Task: estimate the r2SCAN result for HoCd (Pm-3m).
Answer: shear modulus 30.8 GPa, Young's modulus (Y) 79.8 GPa, Poisson's ratio σ 0.29, density 9.08 g/cc, bulk modulus 64.4 GPa and elastic anisotropy index Aᵁ 1.6